First-principles data

Task: estimate the r²SCAN result for MnFe6Si (Cmmm).
Answer: net moment 1.24 μB/atom

Q: What does r²SCAN give for Ti2GeSi3 (C2221)?
A: The depth of absorption at 30.4 nm by TDDFT is 22.8 nm, the depth of absorption at 58.4 nm by TDDFT is 60.6 nm, the reflectance at 30.4 nm by TDDFT is 0.31 % and the reflectance at 58.4 nm by TDDFT is 11.9 %.

Q: What does Boltzmann equation in PET-MAD, on a structure that the potential relaxed and DFT didn't give for Y2BeO4 (#62) (temperature: 300)?
A: The mean width of the phonons, as a share of their frequency, at 300 K by the Boltzmann equation in a learned potential is 11.20 %.

Q: What does linear response in r2SCAN give for Sc3S4 (I4/mmm)?
A: The electron-phonon coupling λ is 0.26.

Q: What does r2SCAN+rVV10, for the best-conducting or the mean polarisation give for Y2BiO2 (I4/mmm)?
A: The energy of the lowest plasmon for the best-conducting or the mean polarisation is 2.32 eV.

Task: estimate the r²SCAN result for takedaite (calcium orthoborate) (temperature: 60).
Answer: lattice thermal conductivity in its best direction at 60 K by the Boltzmann equation in r2SCAN 8.39 W/(m K), mean lattice thermal conductivity with one isotope of each element at 60 K by the Boltzmann equation in r2SCAN 7.64 W/(m K), share of the heat-carrying phonons' scattering that is by four-phonon collisions at 60 K by the Boltzmann equation in r2SCAN 5.2 %, free path beyond which half of the heat is carried at 60 K by the Boltzmann equation in r2SCAN 75.5 nm, lattice thermal conductivity along a at 60 K by the Boltzmann equation in r2SCAN 7.15 W/(m K) and lattice thermal conductivity along b at 60 K by the Boltzmann equation in r2SCAN 7.15 W/(m K)

Task: estimate the r²SCAN result for K5Na3Nb5W3O24(001) (#1).
Answer: surface energy 0.93 J/m2

Task: estimate the G₀W₀@r2SCAN result for CaGeTe2 (#6).
Answer: electrons' onset of fast impact ionisation by G0W0 4.92 eV, calculated band gap by G0W0, as the ionisation rates use it 1.41 eV, holes' onset of fast impact ionisation by G0W0 3.7 eV and lifetime of electrons 15 eV above the conduction bottom by G0W0 0.40 fs